* hafnium pentatelluride (HfTe5), freestanding sheet: HSE06 hybrid DFT (remark: doubtful: the step to a band edge, which was taken from another method's bands, may not hold here) workfunction 4.34 eV